DFT results

| Formula | System | Method | Remark | E(separated products) − E(separated reactants) [eV] | Final-state energy relative to the separated reactants (products still adsorbed) [eV] | Energy required to desorb the volatile reaction product [eV] |
|---|---|---|---|---|---|---|
| dimerized Ge(100)-(2×1) with one terminal Ge-Br bond per dimer atom | etch step (*Ge)GeBr3 + HBr(g) → *GeH + GeBr4(g) (HBr breaking the last Ge-Ge back bond; once the site has reacted with 2 Br2), 1.28 nm² supercell | HSE06-D3(BJ)//r²SCAN+rVV10 with a ωB97M-V cluster correction | not checked against measurements; includes the strain of a crowded layer; may include the relief of strain in an etched pit; other bonds change too | -2.13 | -2.52 | 0.39 |